DFT results

DFT-r2SCAN run on cubic Mg6Tl2N in Fm-3m finished: atomic volume = 19.2 Å3/atom
r2SCAN+rVV10 run on RuPt in P4/mmm finished: atomic volume = 14.2 Å3/atom